First-principles data

formula	symmetry	method	cohesive energy of the solid [eV per atom]	measured
KSbS2	C2/c	AFQMC	3.272	-
LiGaO2	I-42d	AFQMC	4.769	-
KAgC2	P4/mmm	AFQMC	4.377	-
CsKH2	R3m	AFQMC	1.808	-
barium nitride hydride (Ba2NH)	P-3m1	AFQMC	3.380	-
c-boron arsenide	-	AFQMC	4.629	-
AlSiS	R-3m	AFQMC	4.503	-
GaSiCN	P3m1	AFQMC	5.578	-
MgZn2P2	P-3m1	AFQMC	2.672	-
cubic zinc telluride	-	AFQMC	2.458	cohesive energy 2.28 eV per atom (heats of formation)
AsCl2Br	P1	AFQMC	2.447	-
PCl2Br	P1	AFQMC	2.537	-
K2SnH6	P-3m1	AFQMC	2.158	-
CdHOF	Pmn21	AFQMC	3.441	-
potassium tellurate (K2TeO4)	I4/mmm	AFQMC	3.674	-
rock-salt lithium fluoride	-	AFQMC	4.461	cohesive energy 4.45 eV per atom (from formation heats)
PSI	C2/m	AFQMC	2.677	-
B2PSb	Pmc2_1	AFQMC	4.595	-
InHI	Immm	AFQMC	2.442	-
Föppl-structure lithium peroxide	-	AFQMC	3.753	-
β-RbCuC2	-	AFQMC	4.646	-
CsHF	C2/m	AFQMC	3.218	-
Be4Se3O	Amm2	AFQMC	4.285	-
BSb	P42/mnm	AFQMC	4.013	-
CsSbS2	R3m	AFQMC	3.151	-
BaMgSe2	Cm	AFQMC	3.967	-
calcium nitride fluoride (Ca2NF)	R-3m	AFQMC	4.500	-
fluorite calcium fluoride	-	AFQMC	5.455	cohesive energy 1548 kJ/mol (298 K, enthalpy of atomization at 25 C)
In2H2I3Br	Fmm2	AFQMC	2.274	-
Ba2IBr3	P-4m2	AFQMC	4.003	-
NaLiZnS2	P3m1	AFQMC	3.322	-
SrSiN2	I-42d	AFQMC	5.349	-